Simulation summary

PET-OMat-S (machine-learned potential) run on AgGaHg2S4 (space group I-42m, tetragonal) finished: average volume per atom = 24.5 A^3/atom
HSE run on F6InY (space group Fm-3m, cubic) finished: calculated minimum vertical band gap = 8.246 eV
WC run on GePtO4 (space group Cmmm) (remark: doubtful: it includes the strain energy of another functional's geometry) finished: formation energy = -1.11 eV atom⁻¹
r²SCAN run on InPO4 (space group Cmcm), on the lattice of BiPO4 finished: lowest q = 0 optical phonon frequency ν_opt (minus sign if imaginary) = -64.62 cm-1, direction-averaged optical dielectric constant = 3.578, n∞ (orientational average) = 1.892; vs measured: unstrained InPO4 (orthorhombic, Cmcm): refractive index 1.618 (middle principal value)
r²SCAN run on Au4Si (space group I-42m, tetragonal), -4.5% uniaxial strain along [110], other dimensions held finished: avg. NN distance rNN = 2.470 Å, minimum distance from Si to its nearest neighbors = 2.464 Å, distance from Si to its farthest first-shell neighbor = 2.538 Å
GFN1-xTB (tight binding) run on ordered PbSe0.6Te0.4 (space group Immm, orthorhombic), at 4 GPa (remark: without LO-TO splitting) finished: top zone-centre optical mode = 191 cm-1
HSEsol+SOC run on ordered Hf0.5Zr0.5O2 (space group I41/a, tetragonal) finished: calculated minimum vertical band gap = 5.963 eV
SevenNet-0 (machine-learned potential) run on Cu2O3Pb (space group P2/m, monoclinic) finished: highest zone-center phonon frequency of the computed cell = 508.9 cm-1
GGA-PBEsol run on Li3PSe4 (space group Pmn21, orthorhombic), at 6 GPa finished: lowest q = 0 optical phonon frequency ν_opt (minus sign if imaginary) = -29.55 cm-1, direction-averaged optical dielectric constant = 6.472, n∞ (orientational average) = 2.544
GGA-PBEsol run on PPdSc (space group F-43m, cubic) (remark: without LO-TO splitting) finished: top zone-centre optical mode = 265 cm-1
r²SCAN run on Al2FeIr2PdTi2 (space group P-4m2, tetragonal), -1% biaxial strain in the (001) plane (remark: without LO-TO splitting) finished: top zone-centre optical mode = 350 cm-1
HSE run on BaLi2Se2 (space group I4/mmm, tetragonal) finished: average volume per atom = 22.9 A^3/atom
rVV10 run on PtS2Se2Ti (space group P-3m1, trigonal) finished: average volume per atom = 21.2 A^3/atom
HSE run on AlIrV6 (space group Pm-3, cubic) finished: formation energy = -0.42 eV atom⁻¹
SevenNet-0 (machine-learned potential) run on Cs2NaInBr6 (space group Fm-3m) finished: average volume per atom = 37.0 A^3/atom
BLYP run on WRuN (space group C2/m) (remark: doubtful: it includes the strain energy of another functional's geometry) finished: formation energy = 0.18 eV atom⁻¹
PET-MAD-S 1.6+D3(BJ) (machine-learned potential) run on P5Sb (space group Cm, monoclinic) finished: lowest q = 0 optical phonon frequency ν_opt (minus sign if imaginary) = 77.89 cm-1, κl,avg (300 K) = 11.28 W/(m K), isotopically pure lattice thermal conductivity κ_pure at 300 K, averaged over x, y and z = 11.36 W/(m K)
r2SCAN+rVV10 run on MoNi6Zn (space group P4/mmm, tetragonal) (remark: doubtful: the average over energy may be far from the value at the Fermi level itself, and can even change the other way) finished: electronic density of states near the Fermi level (within about 0.2 eV) = 0.373 states/eV per atom
evGW0@r2SCAN run on BaO (space group P42/mnm, tetragonal) finished: calculated Eg = 2.71 eV; vs measured: BaO (Fm-3m): band gap 4.2 eV (single crystal)
GGA-PBEsol run on NaGaS2 (space group I-42d) finished: lowest q = 0 optical phonon frequency ν_opt (minus sign if imaginary) = 87.95 cm-1, direction-averaged optical dielectric constant = 4.729, n∞ (orientational average) = 2.175, birefringence Δn (ne − no) = -0.001
DFT-LDA run on Cd2Ti (space group P4/nmm, tetragonal) finished: average volume per atom = 18.3 A^3/atom
HSE run on AlCGaLaMn2 (space group P4mm, tetragonal) finished: average volume per atom = 16.8 A^3/atom
GGA-PBEsol run on GePb2Se2Te (space group P3m1, trigonal) (remark: without LO-TO splitting) finished: top zone-centre optical mode = 162 cm-1
r²SCAN run on Sc2Se2Te (space group Immm, orthorhombic) (remark: without LO-TO splitting) finished: top zone-centre optical mode = 255 cm-1